Calculated properties

r²SCAN predicts that Au substituting for Cu in NbCo2Cu (Fm-3m) (1 in 8) has a density of states within about 0.4 eV of the Fermi energy of 0.522 states/eV per atom. r²SCAN predicts that the Ta<sub>Hf</sub> defect in HfSb<sub>2</sub> (#140) (1 in 8) has a density of states within about 0.4 eV of the Fermi energy of 0.334 states/eV per atom. GAM predicts that Ba substituting for La in La2Zn3GaGe4 (C222) (1 in 6) has a density of states within about 0.4 eV of the Fermi energy of 0.424 states/eV per atom. HSE06 gives MnVHfSi<sub>2</sub> (#12) a density of states within about 0.4 eV of the Fermi energy of 0.392 states/eV per atom, an electron spin polarization in an energy window around E<sub>F</sub> of -18.72 % and a maximum spin magnetic moment on a single atom of 3.474 Bohr magnetons. r²SCAN+D3(BJ) predicts that the Sb<sub>Se</sub> defect (site 4 of 4) in 4H-NbSe<sub>2</sub> (#187) (1 in 24) has a density of states within about 0.4 eV of the Fermi energy of 0.740 states/eV per atom. AM05 predicts that the C<sub>N</sub> defect (next to 6 W) in MoW<sub>2</sub>N<sub>3</sub> (#187) (1 in 12) has a density of states within about 0.4 eV of the Fermi energy of 0.483 states/eV per atom. r²SCAN gives Ca5InGa2 (Fmmm) a density of states within about 0.4 eV of the Fermi energy of 0.712 states/eV per atom. N12 gives the Va<sub>Ta</sub><sup>0</sup> defect (site 2 of 3) in NbTa<sub>3</sub>VC<sub>5</sub> (#160) (40-atom cell) a density of states within about 0.4 eV of the Fermi energy of 0.344 states/eV per atom.